{"formula": "W6Co6C", "sg": "Fd-3m", "xc": "r2SCAN", "volume per atom [Å³ per atom]": 12.4}
{"formula": "ordered Hf₀.₅Ti₀.₅MnIrAl", "sg": "P4̄m2, no. 115", "xc": "r2SCAN", "average Bader volume per Hf atom [Å^3]": 12.9, "average Bader volume per Ti atom [Å^3]": 9.6, "average Bader volume per Mn atom [Å^3]": 13.6, "average Bader volume per Ir atom [Å^3]": 27.8, "average Bader volume per Al atom [Å^3]": 7.8}